| Compound | Symmetry | Case | Method | Remark | Result |
|---|---|---|---|---|---|
| hexagonal silicon carbide | P6_3mc | substitutional In on the Si site at the (5,3) triple Shockley stacking fault on the (0001) plane, polytype 4H, Zhdanov numbers along the outward normal of the Si face, net charge -1 | PBEsol on rescaled r²SCAN geometries (VASP) | not checked against measurements; uncertain by about 0.01 eV from the potential step across the fault | segregation energy (on the site nearest the fault plane, negative if bound, from the bulk's hexagonal site, from the side of the polar fault on which the guest's energy is lower) 0.140 eV; segregation energy (on the lowest site near the fault, negative if bound, from the bulk's hexagonal site, from the side of the polar fault on which the guest's energy is lower) 0.059 eV |
| cubic gallium arsenide | F-43m | scandium on a gallium site at a coherent twin boundary (CTB) on (111), ortho-twin, in the 0 charge state | PBEsol on rescaled r²SCAN geometries (VASP) | not checked against measurements | segregation energy (on the site nearest the fault plane, negative if bound) -0.062 eV; segregation energy (on the lowest site near the fault, negative if bound) -0.060 eV |
| cubic ruthenium | Fm-3m | zirconium on a ruthenium site at a coherent twin boundary (CTB) on (111) | r2SCAN | not checked against measurements | segregation energy (on the site nearest the fault plane, negative if bound) 0.274 eV; segregation energy (on the lowest site near the fault, negative if bound) -0.100 eV |
| cubic rhodium | Fm-3m | substitutional Al on the Rh site at the maximum of the generalized stacking fault energy (GSFE) curve for 1/6[11-2] slip on the (111) plane | RPBE on r²SCAN geometries | not checked against measurements | segregation energy (on the site nearest the fault plane, negative if bound) -0.061 eV; segregation energy (on the lowest site near the fault, negative if bound) -0.060 eV |
| GaN | P63mc | Fe on Ga's site at the I1 stacking fault on (0001), charge 0 | HSE06 on r²SCAN geometries | not checked against measurements | segregation energy (on the site nearest the fault plane, negative if bound) 0.002 eV; segregation energy (on the lowest site near the fault, negative if bound) 0.001 eV |
| cubic iridium | Fm-3m | scandium on an iridium site at a coherent twin boundary (CTB) on (111) | r2SCAN | not checked against measurements; the reference site may not be converged | segregation energy (on the site nearest the fault plane, negative if bound) -0.124 eV; segregation energy (on the lowest site near the fault, negative if bound) -0.181 eV |
| hexagonal aluminum nitride | P6_3mc | Bi_N at the PSF on the (11-20) plane, fault vector 1/2[1-101], defect charge q = 0 | PBEsol on r²SCAN geometries | not checked against measurements | segregation energy (on the site nearest the fault plane, negative if bound) -1.693 eV |
| Al-terminated θ-CuAl2(001) with one Cu atom 1.0 Å below the surface replaced by Si | - | - | RPBE on rescaled rev-vdW-DF2 geometries | the same calculation in rev-vdW-DF2 missed its lab check on pure metals; reference state: run without spin, though it may be magnetic | segregation energy (from the like site 3.5 Å deep, negative if this site is favored) -0.26 eV |
| ZnTe | F-43m | Mn on Zn's site at the intrinsic stacking fault on (111), charge 0 | HSE06 on r²SCAN geometries | not checked against measurements | segregation energy (on the site nearest the fault plane, negative if bound) -0.020 eV |
| cubic aluminum | Fm-3m | Te_Al at the ISF on the (111) plane | r²SCAN (VASP) | not checked against measurements | segregation energy (on the site nearest the fault plane, negative if bound) -0.162 eV |
| Ag | Fm-3m | Au on Ag's site at the top of the slip by 1/6[11-2] on (111) | r2SCAN | not checked against measurements | segregation energy (on the site nearest the fault plane, negative if bound) 0.000 eV; change in the fault energy per 1% of sites (estimated for a dilute random solution) 0.1 mJ/m² |
| cubic silicon | Fd-3m | interstitial lithium at an intrinsic stacking fault on the (111) plane, charge state +1 | r²SCAN (VASP) | not checked against measurements | segregation energy (on the lowest site in the fault, negative if bound) -0.146 eV |